* MnGa3 in P42/mnm, neutral Ga vacancy (2-fold site), 32-atom cell: DFT-PBEsol average DOS within approximately ±0.4 eV of the Fermi level 0.490 states/eV per atom, near-EF spin polarization 13.11 %, net spin magnetic moment per cell 3.929 μB, largest on-site spin moment 0.917 μB
* Ir2Co in C2/m, Mn substituting for Co, 25% Mn: DFT (LDA) average DOS within approximately ±0.4 eV of the Fermi level 1.286 states/eV per atom, near-EF spin polarization 6.31 %, net spin magnetic moment per cell 4.5 μB, largest on-site spin moment 1.556 μB
* Ni3GeSi2 in P2_1/m, neutral germanium-on-nickel antisite (next to 1 Ge, 4 Ni and 5 Si), 24-atom host supercell: DFT (LDA) average DOS within approximately ±0.4 eV of the Fermi level 0.431 states/eV per atom
* Ba2InTe4 in P2_1/m, neutral indium monovacancy, 28-atom host supercell: DFT-PBEsol (remark: doubtful) average DOS within approximately ±0.4 eV of the Fermi level 0.581 states/eV per atom
* Hf3Co2Au3 in P-62m, Pt substituting for Au, 1 in 9: DFT-PBEsol average DOS within approximately ±0.4 eV of the Fermi level 0.640 states/eV per atom
* NbMoSn4 in I4/mcm, Al substituting for Sn, 12.5% Al: hybrid DFT (HSE06) (remark: doubtful: this method may have relaxed the cell to another structure than the given one) average DOS within approximately ±0.4 eV of the Fermi level 0.420 states/eV per atom
* CaPd6As4 in P-6m2: r2SCAN+SOC average DOS within approximately ±0.4 eV of the Fermi level 0.501 states/eV per atom
* Zr2TiIn in P4/mmm, zirconium-site niobium, site fraction 1/16: GAM average DOS within approximately ±0.4 eV of the Fermi level 1.189 states/eV per atom